Q: What does r2SCAN+rVV10 give for (As4SeS2)(As4S3) (space group P1, No. 1)?
A: The shear modulus is 6 GPa and the Young's modulus is 16 GPa.

Q: What does r2SCAN+rVV10 give for BaLa3SbTe3 (space group P63mc)?
A: The shear modulus is 26 GPa and the Young's modulus is 66 GPa.